1. WC-type NbN (space group P6̄m2, no. 187): LDA heat of formation -1.53 eV/atom; vs expt.: NbN (phase not stated): formation enthalpy -56.2 kcal/mol (298 K)
2. Fe₂PtPd (space group Pmmm, no. 47): PET-OMat-S (machine-learned potential) heat of formation -0.15 eV/atom
3. 2H β-GaSe, sheet, 1 layer: PBE+D3(BJ) heat of formation -0.51 eV/atom
4. baddeleyite-type HfO₂: TPSS (remark: doubtful: it includes the strain energy of another functional's geometry) heat of formation -3.62 eV/atom; vs expt.: formation enthalpy -1144.7 kJ/mol (monoclinic, 298 K)
5. Y₃Sc₂AlN₆ (space group P3m1, no. 156): PBE heat of formation -1.59 eV/atom
6. TiW₃Cu₄ (space group I4mm, no. 107): vdW-DF-cx heat of formation 0.26 eV/atom
7. Mg7Zn (space group P-6m2): PBE heat of formation -0.01 eV/atom
8. Ba₃Ta₂O₈ (space group R3̄m, no. 166): PBEsol heat of formation -3.01 eV/atom
9. W₂Mo₂Se₃Te₅ (space group P3m1, no. 156): rev-vdW-DF2 heat of formation -0.31 eV/atom
10. CuAlTe2 (space group P3m1): SevenNet-0 (machine-learned potential) heat of formation -0.33 eV/atom
11. Pd4As3PBr4 (space group P1): PBE heat of formation -0.19 eV/atom
12. Mg₂Cd₂Zn₃HgTe₈ (space group Cm, no. 8): r2SCAN heat of formation -0.63 eV/atom
13. Ba₃SrSn₄O₈ (space group P1, no. 1): PBEsol heat of formation -2.08 eV/atom
14. InGaB₂N₄ (space group Pm, no. 6): SevenNet-l3i5 (machine-learned potential) heat of formation -0.24 eV/atom
15. orthorhombic perovskite BaPbO₃: SevenNet-0 (machine-learned potential) heat of formation -1.75 eV/atom
16. Zr₃GeO₈ (space group I4̄2m, no. 121): r2SCAN (remark: doubtful: it includes the strain energy of another functional's geometry) heat of formation -3.28 eV/atom
17. Cs₂Se₃ (space group Cmc2₁, no. 36): r2SCAN (remark: doubtful: it includes the strain energy of another functional's geometry) heat of formation -1.00 eV/atom
18. CoNi₄Al₂Si₃ (space group Amm2, no. 38): SCAN (remark: doubtful: it includes the strain energy of another functional's geometry) heat of formation -0.55 eV/atom
19. MnCo₂ (space group P3̄m1, no. 164): WC heat of formation 0.05 eV/atom
20. HfTiGeSi₃ (space group C2, no. 5): PBEsol heat of formation -0.58 eV/atom
21. BaSrAl₄Ga₄ (space group C2/m, no. 12): MACE-MPA-0 (machine-learned potential) heat of formation -0.38 eV/atom
22. Hf₂ZrTi₃H₆ (space group Pm, no. 6): revPBE (remark: doubtful: it includes the strain energy of another functional's geometry) heat of formation -0.29 eV/atom
23. TiNbCoRu (space group Imma, no. 74): WC (remark: doubtful: it includes the strain energy of another functional's geometry) heat of formation -0.33 eV/atom
24. TiNbO₄ (space group Cmmm, no. 65): PBEsol heat of formation -2.89 eV/atom
25. HfTiZr₂O₈ (space group C222, no. 21): MACE-MPA-0 (machine-learned potential) heat of formation -3.47 eV/atom
26. Mg₂Al₃InS₈ (space group R3̄m, no. 166): PET-OMAD-S (machine-learned potential) heat of formation -1.13 eV/atom
27. Cs₂PbGeI₆ (space group P4/m, no. 83): PBEsol (remark: doubtful: it includes the strain energy of another functional's geometry) heat of formation -1.08 eV/atom
28. Td-WTe₂, sheet, 1 layer: PET-OMAD-S (machine-learned potential) (remark: doubtful: it includes the strain energy of another functional's geometry) heat of formation -0.06 eV/atom
29. MgZnGe₂O₆ (space group C2/c, no. 15): SevenNet-l3i5 (machine-learned potential) heat of formation -1.85 eV/atom
30. HfTaC₂ (space group P4/mmm, no. 123): PBEsol heat of formation -0.87 eV/atom
31. RhCu2 (space group I4/mmm): PET-MAD-S 1.6 (machine-learned potential) heat of formation 0.07 eV/atom
32. Tl4Br3Cl (space group Pm-3m): MACE-MPA-0 (machine-learned potential) heat of formation -1.03 eV/atom